1. AgNCO (Cmcm, #63), (100) biaxial strain, ε = -1%: MACE-MPA-0+D3(BJ) (machine-learned potential) volume 15.5 Å^3/atom
2. PdB (Cmcm): PET-OMAD-S (machine-learned potential) volume 10.3 Å^3/atom